Simulation summary

Sn<sub>3</sub>ZnO<sub>4</sub> (Amm2), isolated sheet, 1-layer | r2SCAN+D3(BJ) | cleavage energy: 0.40 J/m2
V<sub>2</sub>Sn<sub>2</sub>S<sub>3</sub>Se<sub>5</sub> (Cm), isolated sheet, 2-layer slab | r2SCAN+D3(BJ) (remark: doubtful) | cleavage energy: 0.37 J/m2